Calculations on the reaction Si-N + NH3 → Si-NH2 + H-N of one molecule with one Si-N bond in a-SiCN:H with 39 at.% H (modeled as Si36N22C28H54) (at one 1.79 Å bond picked for a low product, with the attacked Si bonded to 4 N, and the leaving N to 3 Si at angles of 112° and 127° to the bond) with r2SCAN on r2SCAN+rVV10 geometries (remark: barely checked against measurements; the glass is a bond-switching model; probably about 0.2 eV too low, to judge by coupled cluster on molecules) yield a saddle-point energy (isolated molecule + pristine glass taken as zero) of 3.29 eV and a reaction barrier measured from the molecule's most stable state beside the bond of 3.51 eV.
Calculations on removal of one neutral hydrogen atom from BHBr⁺ in vacuum to leave BBr⁺ with ωB97M-V//ωB97X-D3(BJ) (remark: not checked against measurements) yield a dissociation energy at 0 K of 5.03 eV.
With HSE06 at r2SCAN's lattice, we obtain for a complex of an O-site vacancy and a H interstitial defect in ferroelectric orthorhombic hafnium dioxide (charge +1, at a 3-fold site of O, C1 symmetry) (remark: the H fills the vacancy) a minimum H-Hf bond distance at the defect site of 2.105 angstrom.
Calculations on an In atom (bonded to 5 O; 3.90 Å from the defect) at interstitial H (charge -1; as a hydroxyl; nearest metals In at 2.3 Å, Zn at 2.4 Å, In at 2.6 Å, In at 2.7 Å and In at 3.4 Å) in amorphous In-Ga-Zn oxide (In:Ga:Zn = 4:1:1) with r²SCAN (remark: such values missed their lab check, which had only other elements; a learned potential made the glass; it may ionize in a larger cell; metals trap two of the electrons, and in HSE06 such forms are almost never as stable as charge +1; includes a lasting rearrangement of the glass) yield a ¹¹⁵In nuclear quadrupole coupling constant (C_Q) of -208 MHz and an EFG asymmetry parameter η of 0.76.
With B2GP-PLYP-D3(BJ)//ωB97X-D3(BJ), we obtain for gaseous 2-C4F6 (name: hexafluoro-2-butyne) a vertical IP of 12.70 eV, an adiabatic ionisation potential (AIP) of 12.22 eV and an adiabatic electron affinity E_ea of 0.87 eV.
Calculations on H atoms dispersed at random in the lattice interstices of hexagonal Ru (ruthenium metal) [#194] (12.0 per 100 lattice sites) with LDA on PBEsol geometries yield a g(E_F), electronic density of states per atom at the Fermi level of 0.75 states/(eV atom).
With rev-vdW-DF2, we obtain for CCCHO/Mo(321) a nearest surface Mo distance from adsorbate C of 2.10 angstrom, a nearest surface Mo distance from adsorbate O of 2.10 angstrom, a longest intra-adsorbate C-C bond length of 1.46 angstrom, a d(C–H) in the adsorbate of 1.09 angstrom and a d(C–O) in the adsorbate of 1.40 angstrom.
Calculations on Si-site Zn in orthorhombic Si2N2O (disilicon dinitride oxide) [#36] (net spin 2 μB at charge 0 and 1 μB at charge -1, in a metastable form at charge -1) with HSE06 + one-dimensional multiphonon theory (remark: the carrier changes its orbital on the way; from an extrapolated curve; near or past the s-wave limit, so it only shows fast capture; such values missed their lab check badly, and real capture can be far faster) yield a direct multiphonon hole capture cross-section at 300 K, charge state -1 of 3.8e-14 cm², a direct multiphonon hole capture cross-section at 150 K, charge state -1 of 5.9e-14 cm², a direct multiphonon hole capture cross-section at 450 K, charge state -1 of 3.4e-14 cm², a nonradiative hole capture coefficient at 300 K, direct multiphonon emission, for a centre initially in charge state -1 of 2.9e-07 cm³/s and an E_a of the hole-capture cross-section σ_p(T) around 300 K (initial charge state q = -1) of -0.01 eV.
In experiments on Al9Co2 (P21/c), the formation enthalpy is -330 kJ/mol. With rev-vdW-DF2, we obtain for monoclinic Al9Co2 [#14] a ΔH_f of -0.3 eV per atom.
With HSE06-D3(BJ)//r2SCAN+rVV10, we obtain for (cyclopentadienyl)tris(dimethylamido)hafnium adsorbed on a full inhibitor layer of acetic acid (bound by AcOH + NH2* → C2H3O2* + NH3; 4.3 per nm²), less one molecule per cell, on amorphous Si3N4 with 4.3 NH2 and 4.3 NH per nm² (1.16 nm² cell) (remark: not checked against measurements; one patch of a glass that a learned potential made; the slab has a lower form) a molecular ΔE_ads (negative for binding) of -0.92 eV.
With ωB97X-D3(BJ), we obtain for the gas-phase oxidative addition Rh(MeCp) + H2O → RhH(MeCp)(OH) an O···H distance for the cleaved bond in the product of 2.43 angstrom, a MBO of the broken O–H bond in the product of 0.03, a length of the newly formed Rh–O bond in the product of 1.91 angstrom, a MBO(Rh–O) for the new bond in the product of 0.90, a length of the newly formed Rh–H bond in the product of 1.57 angstrom and a MBO(Rh–H) for the new bond in the product of 0.92.
Calculations on the reaction Mo(CO)6 → Mo(CO)5* + CO on Cu2O(100) with 5.6 bridging OH per nm² (a model of copper's native oxide) (1.43 nm² cell) with HSE06-D3(BJ)//r2SCAN+rVV10 (remark: not checked against measurements) yield a reaction energy to the adsorbed products, relative to the separated reactants of 0.09 eV, a ΔE_rxn (separated reactants → separated products) of -0.02 eV and a desorption energy of the gaseous by-product of -0.11 eV.
With optB88-vdW//rev-vdW-DF2, we obtain for the bond-breaking step that turns adsorbed C2H2 into adsorbed CHC plus hydrogen adatom on Ni/Si-terminated NiSi(111) (remark: the same calculation in rev-vdW-DF2 missed its lab check) an E_a from the adsorbed reactant of 1.90 eV and an apparent activation energy relative to the gas-phase reactant of -0.82 eV.
Calculations on F_O in an amorphous-Ta2O5 stack between TiN(001) electrodes carrying 5.2×10¹⁴ additional O per cm² (2.0 Å from the electrode's outer plane at interface 1, at a site bonded to 1 Ta + 1 Ti, 8.6×10¹³ per cm²) with r²SCAN (remark: one site in one model; only its sign was checked against measurements) yield an electron Schottky barrier shift (positive if the effective work function rises) of -0.07 eV.
Calculations on gaseous SiFClI2 (name: chlorofluorodiiodosilane) with ωB97X-D3(BJ) yield a Hirshfeld charge q(Si) of 0.32 e, a Hirshfeld charge q(F) of -0.18 e, a Hirshfeld charge q(Cl) of -0.09 e and a Hirshfeld partial charge on each iodine atom of -0.03 e.
With HSE06 ΔSCF, we obtain for a Si atom (bonded to 4 O at 1.59 to 1.62 Å; 4.5 Å into the amorphous SiO2 from the interface at the Si face (0001) of 4H-SiC) in a stack of SiO2 on the (0001) and (000-1) surfaces of 4H-SiC (remark: atoms' shifts narrowly missed their lab check; one small model of the interface; the frozen core made Si's shifts 12% too large in test molecules; includes this model's interface dipole) a Si 2p chemical shift from the average binding energy in the bulk-like region of the 4H-SiC of 2.29 eV.